First-principles data

gaseous Pd(NH2)(hfac), name: amido(hexafluoroacetylacetonato)palladium by binary-encounter-Bethe (BEB) theory on G0W0 levels//ωB97X-D3(BJ) (remark: not checked against measurements) -> total electron-impact ionization cross section at 10 eV 0.0704 Å², total electron-impact ionization cross section at 12 eV 0.790 Å², total electron-impact ionization cross section at 15 eV 2.41 Å², total electron-impact ionization cross section at 20 eV 6.57 Å², total electron-impact ionization cross section at 30 eV 14.5 Å², total electron-impact ionization cross section at 50 eV 22.7 Å²
H loss from cyclic CH(SiH)CHCHCHCH* to cyclic CH(Si)CHCHCHCH* and adsorbed H on Si-terminated Mo5Si3(110) by RPBE//rev-vdW-DF2 -> activation barrier from the adsorbed reactant 0.80 eV